Calculated properties

1. AlN(10-10), with one OH on each top Al and one H on each top N, In atom (in C2H6In; bonded to 2 C, and to 2 O of the surface) of the adsorbed product of the step O-H* + InMe3 → O-InMe2* + CH4, coverage 1.08 per nm²: PBEsol ΔSCF on r2SCAN+rVV10 geometries (remark: its lab check passed, but had no case like this; the surface is metastable, as it has a lower form; its calibration, in a metal, may not carry over; the product may have lower forms) In 3d5/2 core ionization energy (relative to the vacuum level of the surface with no adsorbate, calibrated using one experimental peak) 449.18 eV
2. bixbyite (Ia-3) In2O3 with a hydroxylated (111) face carrying bridging OH at an areal density of 3.4 nm⁻², surface In atom (bonded to 5 O, and to O of the adsorbate; 1.4 Å below the adsorbate-free surface's top heavy atom) beside reacted acetylacetone (enol) (split into C5H7O2 (on In) and H (on O)), coverage 0.56 per nm²: PBEsol ΔSCF on r2SCAN+rVV10 geometries (remark: its calibration, in a metal, may not carry over; other products may be lower) In 3d5/2 core ionization energy (relative to the vacuum level of the surface with no adsorbate, calibrated using one experimental peak) 448.31 eV
3. p(2×2)-O/Ir(111) (0.25 ML, fcc hollow), In atom (bonded to 3 Cl, and to 3 Ir of the surface) of intact adsorbed InCl3, coverage 0.98 per nm²: PBEsol ΔSCF on r2SCAN+rVV10 geometries (remark: its lab check passed, but had no case like this; partly dissociated, with a bond stretched by over 18%; its calibration, in a metal, may not carry over) binding energy of the In 3d5/2 photoemission line (zero at the Fermi level, calibrated using one measured line) 444.09 eV
4. Ge(100)-(2×1), with one OH and one H on each dimer, and every OH on the same side of the row, In atom (in C2H6In; bonded to 2 C, and to 2 O of the surface) of reacted InMe3 (split into C2H6In (on O) and CH3 (on Ge)), coverage 0.78 per nm²: PBEsol ΔSCF on r2SCAN+rVV10 geometries (remark: its lab check passed, but had no case like this; its calibration, in a metal, may not carry over; other products may be lower) In 3d5/2 core ionization energy (relative to the vacuum level of the surface with no adsorbate, calibrated using one experimental peak) 449.46 eV